Computed values

Formula & Space group & Functional & Result \\
\hline
ZrAg₂KCsS₄ & P2 & DFT-r2SCAN & formation energy -1.22 eV per atom \\
CuHg2TlTe4 & Cm & mBEEF & volume 32.8 Å³ per atom \\